Computed values

| Compound | Space group | System | Method | Result |
|---|---|---|---|---|
| Fe5Co4Pd | P4/m | - | r2SCAN meta-GGA | lattice constant a 6.443 Å; lattice constant c 2.878 Å; density 8.638 g/cm³; mean distance to the nearest neighbour 2.454 Å; shortest distance between two atoms 2.432 Å |
| Sr4IrO6 | R-3c | Se_O defect, 1 out of 24 | r2SCAN meta-GGA | lattice constant a 9.884 Å; lattice constant c 12.03 Å; mean distance from the doped site to its nearest neighbour 2.464 Å; change in volume per atom 3.766 % |
| WMoS2Se2 | Pmm2 | F_S defect (next to 1 Mo and 2 W), 1 out of 8 | r2SCAN+rVV10 | lattice constant a 3.223 Å; lattice constant b 12.74 Å; lattice constant c 5.613 Å; mean distance from the doped site to its 3 nearest neighbours 2.354 Å; change in volume per atom -0.674 % |
| CoPtNi2Si5 | P3m1 | Ge_Si defect (site 5 of 5), 1 out of 20 | r2SCAN meta-GGA | lattice constant a 3.739 Å; lattice constant c 9.954 Å; mean distance from the doped site to its 4 nearest neighbours 2.351 Å; change in volume per atom 0.735 % |